DFT results

Within B3LYP, Cd3PbSe2S2 (space group C2) is found to have a computed minimum direct energy gap of 3.052 eV.
Cs3Ag2I (space group P4/mmm) was studied in hybrid DFT (HSE06), where its computed bandgap equals 0.4 eV.
MgBaSe2 (space group Cm) was studied in DFT (r2SCAN), where its average high-frequency dielectric constant equals 5.665 and its zero-frequency electronic refractive index (directional average) equals 2.380.
Within hybrid DFT (HSE06), Mo2CaO4 (space group I41/amd) is found to have an average volume per atom of 12 Å³/atom.
ordered GeS0.25Te0.75 (space group R-3m) was studied in DFT (r2SCAN), where its computed minimum direct energy gap equals 0.145 eV.
NiPtV6 (space group Pm-3) was studied in DFT (r2SCAN), where its lattice constant a equals 4.715 Å, its density ρ equals 8.861 g/cc and its mean nearest-neighbour (NN) spacing equals 2.390 Å.
cubic dicalcium germanide (under biaxial strain of -1.5% in the (001) plane) was studied in WC, where its computed minimum direct energy gap equals 0.431 eV.
Within r2SCAN+rVV10, AlYSe3 (space group P3m1) (remark: doubtful: it includes the strain energy of another functional's geometry) is found to have an enthalpy of formation of -1.5 eV per atom.
Within HSE06+D3, Bi2OS2 (space group P4/nmm) (-3% biaxial strain in the (110) plane) is found to have an average volume per atom of 20 Å³/atom.
Zr4AsC2S (space group P-6m2) was studied in MACE-MPA-0 (machine-learned potential), where its second-order elastic constant C44 equals 107.8 GPa, its Poisson's ratio from the Hill-averaged bulk and shear moduli equals 0.251, its longitudinal wave speed cL in a polycrystal equals 6.622 km s⁻¹, its polycrystalline transverse sound velocity equals 3.820 km s⁻¹ and its θD^el equals 501.2 K.
Zn4AuHf (space group P6/mmm) was studied in DFT (LDA), where its average volume per atom equals 15 Å³/atom.
Within DFT (r2SCAN), Al5BN6 (space group P31m) (+3% [0001] uniaxial strain) is found to have a mean lateral strain ε_lat of -0.520 %.